harmonic transition-state theory on RPBE//rev-vdW-DF2 predicts that the surface step HCOOH* + F* → HCOO* + HF* on an Ru(0001) slab carrying 11.8 preadsorbed F atoms per nm² (simulation cell of 1.02 nm² in the surface plane) (remark: an adsorbed state may be short-lived; only an estimate, as no saddle converged) has a log10 of the backward rate constant in s⁻¹ (300 °C, per site at unit coverages) of 5.3.